Calculations on a C atom (bonded to 3 H and In; 1.3 Å above the adsorbate-free surface's top heavy atom) of intact adsorbed InMe3 on hydroxylated monoclinic ZrO2(-111), with 4.5 bridging OH per nm² (coverage 0.75 per nm²) with r²SCAN+rVV10 (remark: a bond of the surface opens) yield a smallest bond length d(C–H) of 1.09 Å, a longest C–H bond length of 1.10 Å and a C–In bond length of 2.18 Å.

With DFT-r2SCAN, we obtain for C on P's site next to P on In's site in zinc-blende InP (F-43m) (charge -1, C3v symmetry, local vibrational mode: the 5th highest of 6, in a phonon gap) (remark: its lab check passed, but had no case like this) a Δω_harm (¹²C→¹³C at defect C) of -0.9 cm-1.

Calculations on Sn_Bi in rhombohedral dibismuth triselenide (in the growth that favours it most, with chemical potentials relative to the elements of -0.58 eV for Sn and -0.53 eV for Bi) with r²SCAN+rVV10 with HSE06 band edges (remark: not checked against measurements) yield an E_f(q = +1, E_F = E_VBM) of -0.12 eV, an E_f(q = 0, E_F = E_VBM) of 0.37 eV, an E_f(q = -1, E_F = E_VBM) of 0.82 eV and a defect formation energy at mid-gap of 0.29 eV.

Calculations on the reaction SiH3Cl* → SiH2Cl* + H* on Si-terminated TaSi2(10-12) precovered with 11.8 Si per nm² (1.53 nm² cell) with optB88-vdW//rev-vdW-DF2 (remark: the same calculation in rev-vdW-DF2 missed its lab check on clean surfaces' barriers) yield an activation energy from the adsorbed reactant of 0.59 eV, a reverse barrier referenced to the products adsorbed separately of 1.64 eV and an E_TS relative to the gas-phase reactant of 0.10 eV.

Calculations on an O atom (neighbours Zn at 1.93 Å (which has 4 O), Zn at 1.96 Å (4 O), Zn at 2.00 Å (4 O), In at 2.15 Å (5 O)) in non-crystalline In-Zn oxide of metal composition In:Zn = 1:5 (defect-free, quenched sample 3, 1 eV broadening, energy scale calibrated to ZnO's measured peak) with r²SCAN with half a core hole (remark: such values missed their lab check; a learned potential made the glass) yield an O K-edge NEXAFS peak position (5th of 5) of 543.3 eV.

With HSE06-D3(BJ)//r²SCAN+rVV10, we obtain for the etch step Cl2(g) → Cl (held as an anion, near the surface but with no covalent bond to it) + Cl (on its neighbour Si and a further Ge), with the surface's Si-Ge parted (the first reaction of Cl2 near the Si-Si back bond of (*Ge)(*Si)SiCl2; once the site has reacted with 1 Cl2) on 2×1-reconstructed Si0.5Ge0.5(100) surface, one Cl per dimer atom (1.22 nm² cell) (remark: not checked against measurements; includes the strain of a crowded layer; one random arrangement of the alloy) an adsorption energy E_ads prior to reaction, with negative values for exothermic adsorption of -0.22 eV and an energy of reaction, separated reactants to product of 0.47 eV.

With DFT-r2SCAN, we obtain for an O atom (bonded to 3 Ga; 3.70 Å from the defect) at an O vacancy (charge 0; the missing O was bonded to 2 Ga; nearest metals Ga at 1.4 Å, Ga at 1.6 Å, Ga at 2.7 Å, Ga at 3.6 Å and Ga at 3.6 Å) in amorphous Ga2O3 (remark: such values missed their lab check; a learned potential made the glass) a ¹⁷O QCC (C_Q) of 5.50 MHz and an asymmetry parameter of the nuclear quadrupole interaction of 0.27.

With HSE06-D3(BJ)//r²SCAN+rVV10, we obtain for the etch reaction CuO(s) + 2 HCl(g) + 2 PMe3(g) → CuCl2(PMe3)2(g) + H2O(g) of bulk CuO (P21/c) (remark: only r2SCAN+rVV10 has a lab check's verdict; r2SCAN+rVV10 distorts this crystal's cell) an overall energy of reaction per atom etched of -2.44 eV.

Calculations on atomic N_ads on the (110) face of nickel monoaluminide (Pm-3m, no. 221) (unreconstructed, with the step along [1-11], on the vicinal (5 4 -1) surface with terraces 10.5 Å wide, one N per 9.9 Å of step) with r²SCAN+rVV10 on rescaled PBEsol geometries (remark: this method missed its lab check) yield a step-edge binding energy E_b (most favourable terrace site to most favourable step site, positive for attraction to the step) of 0.21 eV, a change in step energy per unit length on moving N from the terrace to the step of -21 meV/Å, a base-10 logarithm of the occupation of the most favourable step site relative to the most favourable terrace site (dilute Boltzmann approximation, 25 °C) of 3.5, a base-10 logarithm of the occupation of the most favourable step site relative to the most favourable terrace site (dilute Boltzmann approximation, 200 °C) of 2.2 and a base-10 logarithm of the occupation of the most favourable step site relative to the most favourable terrace site (dilute Boltzmann approximation, 400 °C) of 1.5.

With DFT-HSE06, we obtain for oxygen interstitial near the heterointerface of an amorphous HfO2 film on amorphous InGaZnO4 (0.8 Å into the amorphous HfO2 from interface 2, bonded to 1 Hf + 1 In + 1 O at charge 0, bonded to 3 Hf + 1 In at charge -2) (remark: one site in one model) a net spin magnetic moment in charge state 0 of 0.00 μ_B, a d_min of the O atom (bond to O, q = 0) of 1.446 Å and an IAO-based partial atomic charge on O at total charge 0 of -0.42 e.

With TASK on r²SCAN+rVV10 geometries, we obtain for a ferroelectric Pca2_1 Hf0.5Zr0.5O2(001) film sandwiched between O-terminated RuO2(100) electrodes under short-circuit conditions (8 cation planes thick, ordered alloy, rutile RuO2 strained to fit the film, abrupt single-domain model, polarization counted from cubic fluorite, with 1 O removed for each outermost cation at its top interface) (remark: not checked against measurements; an electrode reconstructed; sensitive to spin) a shift in the average of the top and bottom electron barriers on switching the polarization from down to up of 1.03 eV.

Calculations on 2-atom Ir cluster on the clean buckled-dimer Si(100)-p(2×2) surface (lowest form found, including any reaction with the surface) with r²SCAN+rVV10 (remark: this method missed its lab check; may include a change of the surface itself; an atom lies within the surface; it reacts with the surface, and a lower structure may well be missing) yield a binding energy per atom relative to isolated adatoms (positive = bound) of 0.05 eV and a ΔE per atom relative to bulk metal of 0.12 eV.